* Y6Cu2Ag in Immm: r²SCAN+rVV10 enthalpy of formation -0.15 eV/atom
* rock-salt titanium mononitride: DFT (LDA) enthalpy of formation -2.15 eV/atom [experiment: formation enthalpy = -337.9 kJ/mol (B1, 298.15 K)]
* AuGaO2 in P6_3/mmc: DFT (r2SCAN) enthalpy of formation -1.33 eV/atom
* Ca2Mg2As2O in I4/mmm: hybrid DFT (HSE06) enthalpy of formation -1.64 eV/atom
* Al31BC16Se8S8 in P1: r²SCANh enthalpy of formation -0.63 eV/atom
* LiCuGa2Te4 in I-4: HSE06+D3 enthalpy of formation -0.52 eV/atom
* NaZnAs in P4/nmm: r²SCANh enthalpy of formation -0.56 eV/atom
* HfTa2N in P4/nmm: DFT (r2SCAN) enthalpy of formation -0.93 eV/atom
* In2HfO5 in Pnma: PBE0 enthalpy of formation -2.29 eV/atom
* hafnium diphosphide (HfP2) in Pnma: DFT (r2SCAN) enthalpy of formation -1.01 eV/atom
* Hf2MoC3 in P-3m1: DFT (r2SCAN) enthalpy of formation -0.72 eV/atom
* Na3LiGa4Se6 in C2/m: r²SCAN+rVV10 enthalpy of formation -0.98 eV/atom
* PdP2 in C2/c: DFT (r2SCAN) enthalpy of formation -0.50 eV/atom
* Mg36MoIr17 in P4/mmm: DFT (r2SCAN) enthalpy of formation -0.30 eV/atom
* CuAlSeS in Cc: hybrid DFT (HSE06) enthalpy of formation -0.89 eV/atom
* Sr4SnN4 in P-1: DFT (r2SCAN) enthalpy of formation -0.69 eV/atom
* NaBiGeTe3 in P3m1: HSE06+D3 enthalpy of formation -0.42 eV/atom
* V7O13 in P-1: r²SCAN+U+rVV10 enthalpy of formation -2.49 eV/atom [experiment: formation enthalpy = -4811.5 kJ/mol (298 K)]
* HfO2 in P42/nmc: r²SCAN+rVV10 enthalpy of formation -3.82 eV/atom [experiment: HfO2 (phase not stated): formation enthalpy = -1094 kJ/mol]
* TiSnO4 in P-421m: DFT (r2SCAN) enthalpy of formation -2.55 eV/atom
* CaGe in Cmcm: r²SCAN+rVV10 enthalpy of formation -0.77 eV/atom
* LuBi8In3Nb4O28 in P2/m: hybrid DFT (HSE06) enthalpy of formation -1.86 eV/atom
* BaZnGaF7 in P2_1/c: DFT (r2SCAN) enthalpy of formation -3.25 eV/atom
* Mn6AgGeN2 in P4/mmm: DFT (r2SCAN) enthalpy of formation -0.36 eV/atom
* BaLa2Ru in Pmmn: DFT (PBEsol) enthalpy of formation -0.12 eV/atom
* Hf3Ta3N in Fd-3m: DFT (r2SCAN) enthalpy of formation -0.50 eV/atom
* Nd3IO7 in Cmc21, no spin: DFT (r2SCAN) enthalpy of formation -2.64 eV/atom
* Sr4Hf3SnO12 in P-1: DFT (r2SCAN) enthalpy of formation -3.37 eV/atom
* Cu8In4Al4PTe15 in P1: DFT (r2SCAN) enthalpy of formation -0.37 eV/atom
* PtBi2 in P31m: r²SCAN+D4 enthalpy of formation -0.22 eV/atom
* 1T-platinum(IV) sulfide in P-3m1: optB88-vdW enthalpy of formation -0.41 eV/atom [experiment: formation enthalpy = -26.64 kcal/mol (298 K)]
* La2TiPd9 in P4/mmm: DFT (r2SCAN) enthalpy of formation -0.74 eV/atom